Q: What does LDA give for Hf2MoIn (P4/mmm, no. 123)?
A: The cell volume per atom is 18.8 Å3/atom.

Q: What does PBEsol give for Fr3HI2 (P-3m1, no. 164)?
A: The cell volume per atom is 49.5 Å3/atom.